Computed values

1. two H atoms trapped in an O vacancy in low-density amorphous InGaZnO<sub>4</sub> (ρ = 5.53 g/cm³): DD-PBE0 (remark: a learned potential made the glass; not checked against measurements) standard deviation over sites of the lowest single-hop barrier (charge 0, H moves among the metals) 0.46 eV, standard deviation over sites of the lowest single-hop barrier (charge 0, from two H on metals to H2) 0.35 eV, standard deviation over sites of the lowest single-hop barrier (charge 0, from two H on metals to one H on metal and a hydroxyl) 0.68 eV
2. interstitial hydrogen in amorphous indium gallium zinc oxide (In:Ga:Zn = 4:2:3): DD-PBE0 (remark: a learned potential made the glass; not checked against measurements; in r2SCAN it would probably ionise first at some sites) standard deviation over sites of the lowest single-hop barrier (charge -1, H moves among the metals) 0.45 eV
3. H_O in a-GaZnO (Ga:Zn = 1:1): HSE06 (relaxed in HSE06) (remark: a learned potential made the glass; not checked against measurements) standard deviation over sites of the lowest single-hop barrier (charge +1, from H on metal to a hydroxyl) 0.27 eV, standard deviation over sites of the lowest single-hop barrier (charge +1, H moves among the metals) 0.81 eV
4. an O vacancy in amorphous In-Ga-Zn oxide (In:Ga:Zn = 2:1:3): DD-PBE0 (remark: a learned potential made the glass; not checked against measurements; in r2SCAN it would probably ionise first at most sites; a larger cell would probably lower r2SCAN's barrier at most sites) standard deviation over sites of the lowest single-hop barrier (charge 0, the vacancy moves) 0.72 eV
5. V_O-2H complex in a-InGaO with In:Ga = 1:2: HISS (remark: a learned potential made the glass; not checked against measurements) standard deviation over sites of the lowest single-hop barrier (charge 0, H moves among the metals) 0.48 eV
6. an O vacancy holding one H in amorphous In-Sn-Zn oxide (In:Sn:Zn = 3:1:2): r²SCAN (remark: a learned potential made the glass; not checked against measurements; in r2SCAN it would probably ionise first at some sites) standard deviation over sites of the lowest single-hop barrier (charge +1, from H on metal to a hydroxyl) 0.55 eV, standard deviation over sites of the lowest single-hop barrier (charge +1, H moves among the metals) 0.73 eV
7. interstitial hydrogen in amorphous indium gallium zinc oxide (In:Ga:Zn = 3:2:1): HSE06 (relaxed in HSE06) (remark: a learned potential made the glass; not checked against measurements) standard deviation over sites of the lowest single-hop barrier (charge +1, the proton moves to another O) 0.28 eV
8. O vacancy in amorphous In–Ga–Zn–O with a cation ratio In:Ga:Zn of 1:4:1: DD-PBE0 (remark: a learned potential made the glass; not checked against measurements; in r2SCAN it would probably ionise first at most sites; a larger cell would probably lower r2SCAN's barrier at most sites) standard deviation over sites of the lowest single-hop barrier (charge 0, the vacancy moves) 0.65 eV
9. substitutional hydrogen on an oxygen site (H_O) in amorphous In<sub>2</sub>O<sub>3</sub>: HSE06 (relaxed in HSE06) (remark: a learned potential made the glass; not checked against measurements; in r2SCAN it would probably ionise first at most sites) standard deviation over sites of the lowest single-hop barrier (charge +1, H moves among the metals) 0.60 eV
10. interstitial hydrogen in amorphous indium gallium zinc oxide (In:Ga:Zn = 2:2:1): r²SCAN (remark: a learned potential made the glass; not checked against measurements) standard deviation over sites of the lowest single-hop barrier (charge +1, the proton moves to another O) 0.21 eV
11. interstitial hydrogen in amorphous indium gallium zinc oxide (In:Ga:Zn = 1:3:2): HSE06 (relaxed in HSE06) (remark: a learned potential made the glass; not checked against measurements) standard deviation over sites of the lowest single-hop barrier (charge +1, the proton moves to another O) 0.23 eV
12. interstitial H in amorphous In-Zn oxide (In:Zn = 1:5): HSE06 (relaxed in HSE06) (remark: a learned potential made the glass; not checked against measurements) standard deviation over sites of the lowest single-hop barrier (charge +1, the proton moves to another O) 0.22 eV
13. V_O-2H complex in a-InGaO with In:Ga = 1:1: HISS (remark: a learned potential made the glass; not checked against measurements) standard deviation over sites of the lowest single-hop barrier (charge 0, from two H on metals to one H on metal and a hydroxyl) 0.16 eV, standard deviation over sites of the lowest single-hop barrier (charge 0, H moves among the metals) 0.74 eV
14. an O vacancy holding one H in amorphous In-Ga-Zn oxide (In:Ga:Zn = 2:1:1): DD-PBE0 (remark: a learned potential made the glass; not checked against measurements) standard deviation over sites of the lowest single-hop barrier (charge +1, from H on metal to a hydroxyl) 0.29 eV, standard deviation over sites of the lowest single-hop barrier (charge +1, H moves among the metals) 0.56 eV
15. H at an interstitial site in amorphous In-Zn oxide (In:Zn = 2:1 at. ratio): HSE (remark: a learned potential made the glass; not checked against measurements; only 9 of 32 sites gave a value; in r2SCAN it would probably ionise first at most sites; a larger cell would probably lower r2SCAN's barrier at most sites) standard deviation over sites of the lowest single-hop barrier (charge -1, from H on metal to a hydroxyl) 0.38 eV
16. an O vacancy holding two H in amorphous In-Zn oxide (In:Zn = 1:1): HSE06 (relaxed in HSE06) (remark: a learned potential made the glass; not checked against measurements; a larger cell would probably lower r2SCAN's barrier at most sites) standard deviation over sites of the lowest single-hop barrier (charge 0, from two H on metals to H2) 0.10 eV, standard deviation over sites of the lowest single-hop barrier (charge 0, from two H on metals to one H on metal and a hydroxyl) 0.62 eV
17. an O vacancy in amorphous Ga2O3: DD-PBE0 (remark: a learned potential made the glass; not checked against measurements) standard deviation over sites of the lowest single-hop barrier (charge +2, the vacancy moves) 0.31 eV
18. H at an interstitial site in amorphous Ga-Zn oxide (Ga:Zn = 1:5 at. ratio): HSE06 (relaxed in HSE06) (remark: a learned potential made the glass; not checked against measurements; a larger cell would probably lower r2SCAN's barrier at most sites) standard deviation over sites of the lowest single-hop barrier (charge -1, from H on metal to a hydroxyl) 0.25 eV
19. an O vacancy in amorphous In-Ga-Zn oxide (In:Ga:Zn = 3:1:2): HSE06 (relaxed in HSE06) (remark: a learned potential made the glass; not checked against measurements) standard deviation over sites of the lowest single-hop barrier (charge +2, the vacancy moves) 0.25 eV
20. O vacancy occupied by a single H atom in amorphous In-Ga-Zn-O (In:Ga:Zn = 10:1:1): HSE06 (relaxed in HSE06) (remark: a learned potential made the glass; not checked against measurements; in r2SCAN it would probably ionise first at some sites) standard deviation over sites of the lowest single-hop barrier (charge +1, from H on metal to a hydroxyl) 0.30 eV
21. an O vacancy in amorphous Ga-Zn oxide (Ga:Zn = 5:1): DD-PBE0 (remark: a learned potential made the glass; not checked against measurements; only 4 of 32 sites gave a value; in r2SCAN it would probably ionise first at some sites) standard deviation over sites of the lowest single-hop barrier (charge 0, the O about it rearrange, while its electrons stay on the same two metals) 0.59 eV
22. H_O in a-InGaO (In:Ga = 2:1): HSE06 (relaxed in HSE06) (remark: a learned potential made the glass; not checked against measurements; in r2SCAN it would probably ionise first at some sites) standard deviation over sites of the lowest single-hop barrier (charge +1, H moves among the metals) 0.66 eV, standard deviation over sites of the lowest single-hop barrier (charge +1, from H on metal to a hydroxyl) 0.34 eV